Compound & Symmetry & Case & Theory & Remark & Result \\
\hline
clean NiAl(110) & - & O atom (in C5O5W; bonded to C, and to Al of the surface) of reacted W(CO)6 (split into C5O5W (on Al and Ni) and CO (on Ni)), surface coverage 1.08 nm⁻² & r²SCAN+rVV10 & other products may be lower & O–C bond length 1.23 Å; bond length between adsorbate O and surface Al 1.97 Å; vertical offset Δz from the highest non-H atom of the pre-adsorption surface 2.0 Å \\
Pca2_1 Hf$_{0.5}$Zr$_{0.5}$O$_{2}$ (101) slab in vacuum (7 cation layers) & - & spontaneous polarization along c, Hf/Zr/Hf/Zr plane sequence, bare slab & r²SCAN+rVV10 & not checked against measurements & E(parent bulk) − E(monoclinic P21/c bulk) 38.7 meV per cation; vacuum level offset ΔE$_{vac}$ (positive polar face minus negative polar face) -1.91 eV \\
α-quartz SiO$_{2}$ & - & Va$_{\mathrm{O}}$-B$_{\mathrm{Si}}$ pair, minimum-energy configuration at every charge state & DD-r²SCAN & not checked against measurements & Ω$_{rel}$ for q = +1 with E$_{F}$ at the valence-band maximum -9.6 Å3; Ω$_{rel}$ for q = +1 with E$_{F}$ at the conduction-band minimum 11.1 Å3; dΔE_f/dε for (001) in-plane biaxial strain (positive in tension), q = +1, ε$_{F}$ = 0 at the VBM 30 meV/%; lowest slope of formation energy vs. tensile strain among defect orientations, uniaxial stress along [100], charge +1, Fermi level at the valence band maximum -32 meV/%; max. dE_f/dε over orientations (uniaxial stress ∥ [100], tensile ε > 0, q = +1, E$_{F}$ = E$_{VBM}$) 77 meV/% \\
the reaction MoOI2* → MoI2* + O* on Mo(111) & - & - & harmonic transition-state theory on optB88-vdW//rev-vdW-DF2 & the same calculation in rev-vdW-DF2 missed its lab check on barriers; a bond is so stretched that an adsorbate may be little more than its pieces & base-10 logarithm of the forward reaction rate constant in s⁻¹ at 200 °C 5.8; base-10 logarithm of the forward reaction rate constant in s⁻¹ at 300 °C 7.1; base-10 logarithm of the forward reaction rate constant in s⁻¹ at 400 °C 8.0 \\
clean (-111)-oriented slab of monoclinic HfO$_{2}$ & - & ligand transfer O* + NbCl5 → O-NbCl4* + Cl*, which hands Cl to a top Hf atom (originally bonded to 6 O), surface area of 1.31 nm² per cell & transition-state theory on RPBE//r²SCAN+rVV10 & not checked against measurements; a higher saddle may lie on the way & log10(k/s⁻¹) from the adsorbed state at 150 °C 8.5; log10(k/s⁻¹) from the adsorbed state at 250 °C 9.2; log10(k/s⁻¹) from the adsorbed state at 350 °C 9.7 \\
the reaction TaF* + H* → Ta* + HF* on Al-terminated Al3Ta(110) & - & - & rev-vdW-DF2 & this method missed its lab check; the saddle is only one stage's, and another may be higher; DFT didn't follow the whole path & activation energy relative to the separately adsorbed reactants 2.01 eV \\
the gas-phase dissociative electron attachment e⁻ + InMe(SMe) → In(SMe) + CH3⁻ & - & - & PBE0-D3(BJ)//ωB97X-D3(BJ) & not checked against measurements & E$_{th}$ (thermochemical, 0 K) 0.98 eV \\
B16 Co5 & Pmma, No. 51 & - & optB88-vdW//rev-vdW-DF2 & not checked against measurements & formation energy per atom -0.14 eV atom⁻¹ \\
underdense amorphous InGaZnO$_{4}$ of density 4.75 g/cm³ & - & Ga atom (bonded to 4 O; 3.93 Å from the defect) at interstitial H (charge +1; as a hydroxyl; nearest metals Zn at 2.4 Å, In at 2.5 Å, Zn at 2.8 Å, Zn at 2.9 Å and Ga at 3.2 Å) & HSE06 on r²SCAN geometries & such values missed their lab check; a learned potential made the glass; includes a lasting rearrangement of the glass & ⁷¹Ga C_Q 17.7 MHz \\
gaseous In(OMe)⁻ & - & doublet, anion of: methoxoindium & ωB97X-D3(BJ) & more diffuse functions might bind the anion more & d(In–O) 2.103 Å \\
the reaction SiI* → I* + Si* on Si-terminated tetragonal WSi2(112) & - & - & optB88-vdW//rev-vdW-DF2 & the same calculation in rev-vdW-DF2 missed its lab check & barrier height from the adsorbed reactant to the transition state 0.06 eV \\
diamond-cubic Ge & - & Ta$_{\mathrm{Ge}}$ center, minimum-energy configuration at every charge state & HSE06 & - & defect relaxation volume for q = 0 9.4 Å3; (dE_f/dε_∥)_min over orientations, (001) biaxial strain, tension positive, q = 0 -69 meV/%; largest (most positive or least negative) strain derivative of the formation energy among defect orientations, (001) biaxial tension, q = 0 -27 meV/%; strain derivative of the defect formation energy for uniaxial stress along [110] (tensile strain positive), charge state 0, minimum over defect orientations -34 meV/%; rate of change of the formation energy with uniaxial-stress tensile strain along [110], q = 0, highest value over orientations -13 meV/% \\
gaseous IrMeF2⁺ & - & quartet, cation of: difluoro(methyl)iridium & ωB97M-V//ωB97X-D3(BJ) & the doublet is spin-contaminated, so the true gap may differ much & electronic energy difference E(doublet) − E(quartet) 0.35 eV \\
gaseous GeMeCl & - & name: chloro(methyl)germanium & ωB97M-V without VV10//ωB97X-D3(BJ) & not checked against measurements & isotropic static electronic polarizability 9.16 Å3 \\
oxidation of the Ge-Si bond in the SiGe cluster model Ge(GeH$_{3}$)(SiH$_{3}$)(OH)-SiH$_{3}$ by aqueous peracetic acid & - & extra explicit H2O: 3, etchant: 1 mol/L, reaction type: multistep oxidation & r²SCAN-D4/SMD//B3LYP-D4 & this method missed its lab check; in ωB97M-V/SMD it lies below a neighboring minimum, so is no barrier from that side & TS2 free energy referenced to the free reactants (H-transfer step, T = 25 °C) 50.1 kJ/mol \\
cyclic surface species [C(CHC)CHCHCHCH] on the Al termination of RuAl(100) & - & - & RPBE//rev-vdW-DF2 & the same calculation in rev-vdW-DF2 missed its lab check & E$_{f}$ (vs. CH$_{4}$(g), H$_{2}$(g)) 10.10 eV \\
amorphous 1:2:1 indium-gallium-zinc oxide & - & O atom (bonded to 1 In, 1 Ga and 1 Zn; 2.91 Å from the defect) at an O vacancy holding two H (charge +2; as one H on metal and a hydroxyl; the missing O was bonded to 1 Ga and 3 Zn; nearest metals Zn at 1.8 Å, Zn at 1.9 Å, Zn at 2.1 Å, Ga at 2.4 Å and In at 3.4 Å) & HSE06 on r²SCAN geometries & such values missed their lab check; a learned potential made the glass & electric quadrupole coupling constant C_Q of the O-17 nucleus 5.16 MHz \\
IrAl & Pm-3m & interstitial F, most stable site, F next to 2 Al and 2 Ir, F taken from HF with release of H2 & PBEsol on rescaled r²SCAN geometries & not checked against measurements; the real crystal is probably full of vacancies, unlike this ideal one & energy of solution ΔE$_{sol}$ (ZPE not included) 4.78 eV; solution energy E$_{sol}$ with r²SCAN ZPE 4.74 eV \\
gas-phase ligand exchange Al(CH3CH(CH3)O)(CH3)2 + BH3 → AlH(CH3CH(CH3)O)(CH3) + BH2CH3 & - & - & PBE0-D3(BJ)//ωB97X-D3(BJ) & not checked against measurements & 298 K reaction enthalpy -14.4 kJ/mol \\
isolated neutral Ca–Tc atom pair & - & lowest-energy state found, classical scattering from the repulsive branch, as a function of c.m. collision energy & scalar-relativistic CCSD(T) & not checked against measurements; less sure, as one determinant describes the pair poorly & momentum-transfer cross section at 100 eV 3.88 Å²; momentum-transfer cross section at 300 eV 2.42 Å²; momentum-transfer cross section at 1000 eV 1.31 Å²; momentum-transfer cross section at 3000 eV 0.647 Å² \\
gas-phase addition reaction of OsO$_{4}$ with H$_{2}$O giving OsO$_{3}$(OH)$_{2}$ & - & - & CCSD(T)//ωB97X-D3(BJ) & not checked against measurements; its basis overbinds saddles with such heavy atoms, so the barrier is probably too low & enthalpic barrier at 298 K from infinitely separated reactants along the singlet reaction path 111.7 kJ/mol \\
reconstructed fluorinated (010) surface of β-Ga$_{2}$O$_{3}$, with F in terminal and bridging sites, following adsorption of 5.8 HF per nm² & - & reaction HF(g) → HF(surface, split or whole), surface area of 1.37 nm² per cell & RPBE//r²SCAN+rVV10 & not checked against measurements; a rebuilt layer, which a real surface needn't reach & ΔE$_{r}$ averaged over coverage from 0 to this value -0.65 eV; coverage-averaged reaction energy, 4.4 nm⁻² → this coverage -0.98 eV \\
gaseous NCl2 & - & - & PBE0-D3(BJ) & - & magnitude of the dipole moment 0.69 D; HOMO energy, E$_{HOMO}$ -7.92 eV; calculated HOMO-LUMO energy gap 4.36 eV; zero-point correction 10.6 kJ/mol; standard molar entropy at 298 K 271 J/(mol K); harmonic wavenumber of the most intense infrared absorption 728 1/cm \\
single carbon atom on the (110) face of tungsten & - & - & PBEsol & the same calculation in r2SCAN+rVV10 missed its lab check on barriers & hopping diffusion barrier E$_{hop}$ along the lowest-barrier direction 1.189 eV \\
the gas-phase ion-pair formation e⁻ + SnMe3(NHtBu) → SnMe3⁻ + NHtBu⁺ (rearranged) + e⁻ & - & - & r²SCAN-D4//ωB97X-D3(BJ) & not checked against measurements & E$_{th}$ (thermochemical, 0 K) 6.31 eV \\
RhAl-on-RhAl(110) ALD (thermal, Al/Rh-terminated starting surface, RhH(PF$_{3}$)$_{4}$ → Al(CH$_{3}$CH(CH$_{2}$)CH$_{3}$)3) & - & doses: 10 Pa for 2 s then 100 Pa for 10 s, with 5 s purges & a mean-field microkinetic model on rev-vdW-DF2 (worse than guessing on published processes) & this model missed its lab check; growth from the precursor alone may be false; saturation is unsure, as dense layers rebuild the surface; no growth of RhAl, with solid C favoured; that may be false, as this functional puts deposition too far uphill & net Al GPC at 100 °C 0.00 atoms/nm²; net Rh GPC at 100 °C 0.00 atoms/nm² \\
gaseous WSF⁺ & - & cation of: fluorosulfidotungsten & ωB97M-V//ωB97X-D3(BJ) & - & ground-state multiplicity 3 \\
As1 Cu2 & P4/nmm, No. 129 & J ∥ [1-10] on (110), single crystal, Fuchs-Sondheimer-type diffuse surfaces with p = 0 & r²SCAN + a Boltzmann size-effect model & not checked against measurements; its bulk resistivity comes from a calculation that missed its lab check & square-wire resistivity at 295 K and 5 nm linewidth 29.2 μΩ cm; square-wire resistivity at 295 K and 10 nm linewidth 20.3 μΩ cm; square-wire resistivity at 295 K and 20 nm linewidth 16.0 μΩ cm \\
zinc-blende SiGe & - & O$_{\mathrm{i}}$-O$_{\mathrm{i}}$ pair, an ordered alloy, charge 0, atom: O with 1 Si at 1.62 Å and 1 Ge at 1.84 Å, part of the defect & PBEsol ΔSCF on r²SCAN geometries & such values missed their lab check; one k-point can split like atoms by about 0.3 eV & O 1s core-level shift with respect to the oxygen interstitial in the 0 charge state -0.02 eV \\
rutile TiO$_{2}$ & P4$_{2}$/mnm, No. 136 & F$_{\mathrm{O}}$ center, charge 0, spin 1/2, about Cs symmetry, nucleus: O with 3 Ti at 1.88 to 1.98 Å, 1.98 Å from the atom with the most spin & PBEsol on HSE06 geometries & - & ¹⁷O hyperfine coupling (A$_{xx}$ + A$_{yy}$ + A$_{zz}$)/3 4.96 MHz; uniaxial hyperfine constant b of the oxygen-17 nucleus (A∥ = a + 2b) -2.53 MHz; Voronoi spin population of the atom 0.015 electrons \\
the reaction NH3* + F* → NH2* + HF* on Si-terminated PtSi(011) (axes b < a < c) & - & - & r²SCAN+rVV10//rev-vdW-DF2 & the same calculation in rev-vdW-DF2 missed its lab check; the saddle is mainly another motion than the bond's breaking; the top lies below the separated reactants or products & activation energy relative to the separately adsorbed reactants 1.68 eV \\
aqueous-phase reaction of Ga(OH)$_{2}$(OGa(OH)$_{2}$(H$_{2}$O))(H$_{2}$O) with NH$_{2}$OH to give Ga(OH)$_{2}$(ONH$_{2}$)(H$_{2}$O) and Ga(OH)$_{3}$(H$_{2}$O) & - & undissociated solutes at 1 mol L⁻¹ in pure water, no explicit solvent molecules & PBE0-D3(BJ)/SMD//B3LYP-D4 & checked against only a few measurements & Δ$_{r}$G(25 °C) 16.6 kJ/mol \\